## polar orthorhombic ZrO2 (space group Pca2_1) with 3.12% of the cations replaced by V and 1.56% of the anions replaced by N, stress-free, one quasi-random Zr31VO63N cell, single domain, axis 1 the long one and 3 along the polarization as counted from fluorite
r²SCAN results
remark: not checked against measurements
piezoelectric strain constant d31: -5.6 pm/V
piezoelectric strain constant d32: -3.1 pm/V
piezoelectric strain constant d15: -5.3 pm/V
piezoelectric strain constant d24: 8.9 pm/V